Simulation summary

SnBi4S7 (Cm, No. 8), -1.5% strain applied along the [100] axis; DFT-PBEsol (remark: doubtful: the gap is so narrow that the bands may be inverted); hole eff. mass (directional harmonic avg.) 0.285 m₀
α-CF4 (C2/c, No. 15), at 3 gigapascals; rVV10 (remark: doubtful); hole eff. mass (directional harmonic avg.) 5.941 m₀
CsAuHgO2 (Cmme); DFT-r2SCAN (remark: doubtful); hole eff. mass (directional harmonic avg.) 2.113 m₀
BaAl2HfO6 (R32, No. 155); WC; hole eff. mass (directional harmonic avg.) 1.044 m₀
AgAlSTe (C2), C2 order; DFT-PBEsol (remark: doubtful); hole eff. mass (directional harmonic avg.) 0.570 m₀
Mg2SnO4 (C2/m), -0.75% uniaxial strain along [100]; DFT (LDA) (remark: doubtful); hole eff. mass (directional harmonic avg.) 2.761 m₀
KInAs (C2/m); DFT-PBEsol; hole eff. mass (directional harmonic avg.) 0.717 m₀; Voigt–Reuss–Hill shear modulus 10.85 GPa; Hill-averaged Young's modulus 28.63 GPa; ν (Hill average) 0.319; v_L (polycrystal) 3.136 km s⁻¹
monoclinic benzene (C6H6), at 0.5 gigapascals; r2SCAN+D3(BJ) (remark: doubtful); hole eff. mass (directional harmonic avg.) 2.300 m₀
Ge2Bi2Se5, 2D sheet; DFT (LDA); hole eff. mass (directional harmonic avg.) 0.757 m₀
Sc2S2Te (Immm, No. 71), under biaxial strain of -1.5% in the (001) plane; DFT-r2SCAN; hole eff. mass (directional harmonic avg.) 0.281 m₀; strain energy E_s 5.259 meV atom⁻¹; direction-averaged in-plane stress σ_ip (positive for tension) -2.169 GPa
Mg6GeO8 (Fm-3m, No. 225), under biaxial strain of +0.8% in the (001) plane; DFT-r2SCAN (remark: doubtful); hole eff. mass (directional harmonic avg.) 1.218 m₀
SnGeSeTe (R3m, No. 160), +2% biaxial strain parallel to (10-10), zero out-of-plane strain; DFT-PBEsol (remark: doubtful: the gap is so narrow that the bands may be inverted); hole eff. mass (directional harmonic avg.) 0.166 m₀
Sn2SiSe3S (Cc); GLLB-SC; hole eff. mass (directional harmonic avg.) 0.805 m₀
SrZn2O3 (Immm, No. 71); HLE16; hole eff. mass (directional harmonic avg.) 1.297 m₀
C20H24N4O10 (P-1), at 1.5 GPa; PBEsol+D3(BJ); hole eff. mass (directional harmonic avg.) 3.828 m₀
C10H14O4Pt (P-1, No. 2); r2SCAN+rVV10 (remark: doubtful); hole eff. mass (directional harmonic avg.) 2.193 m₀
SrCaAg2O4 (C2/c, No. 15); DFT-r2SCAN; hole eff. mass (directional harmonic avg.) 0.800 m₀; ΔE vs. P-1 order 2.015 meV atom⁻¹
Ga3Al2P4As (R3m), +1.5% biaxial strain in the (0001) plane, other dimensions held; TPSS; hole eff. mass (directional harmonic avg.) 0.233 m₀; strain energy E_s 5.589 meV atom⁻¹; direction-averaged in-plane stress σ_ip (positive for tension) 2.775 GPa
In2O3 (C2/m, No. 12), at 5 gigapascals; PBEsol+D3(BJ); hole eff. mass (directional harmonic avg.) 1.193 m₀
InN (R3m); mBJ; hole eff. mass (directional harmonic avg.) 0.229 m₀
AuInGeSe2S2 (C2, No. 5); GLLB-SC (remark: doubtful); hole eff. mass (directional harmonic avg.) 0.389 m₀
hexagonal LiO, +1.5% axial strain along [1-100] at fixed cross-section; DFT-PBEsol (remark: doubtful); hole eff. mass (directional harmonic avg.) 2.340 m₀
NaBiTi2O6 (C2/c); HISS (remark: doubtful); hole eff. mass (directional harmonic avg.) 2.519 m₀
willemite-II Si3N4 (I-43d), +1% biaxial strain in the (001) plane; DFT-r2SCAN (remark: doubtful); hole eff. mass (directional harmonic avg.) 1.333 m₀
Au2ZnSiS4 (Pc); DFT-PBEsol; hole eff. mass (directional harmonic avg.) 0.765 m₀
Ti2SiGeO8 (I-4m2, No. 119), constrained to the Zr2SiGeO8 lattice; SCAN+rVV10; hole eff. mass (directional harmonic avg.) 2.631 m₀; median energy of optical excitations 5.295 eV
Ga2Se2Te (I41md), -1% biaxial strain in the (100) plane; MS-PBEl; hole eff. mass (directional harmonic avg.) 0.508 m₀; strain energy E_s 1.380 meV atom⁻¹; direction-averaged in-plane stress σ_ip (positive for tension) -0.505 GPa
RbHg2ScTe4 (I222, No. 23); DFT (LDA); hole eff. mass (directional harmonic avg.) 1.034 m₀
C4Cl3CoO4Pb (R3); LDA+U (remark: doubtful); hole eff. mass (directional harmonic avg.) 3.324 m₀
AgNaIn2Te4 (I-42m, No. 121); DFT-r2SCAN; hole eff. mass (directional harmonic avg.) 0.301 m₀
RuO4 (C2/c, No. 15), under biaxial strain of +2% in the (001) plane; BEEF-vdW (remark: doubtful); hole eff. mass (directional harmonic avg.) 4.742 m₀
Hf2SnGeO8 (Pmmn, No. 59); DFT-PBEsol; hole eff. mass (directional harmonic avg.) 1.694 m₀; ΔE vs. Immm order 27.76 meV atom⁻¹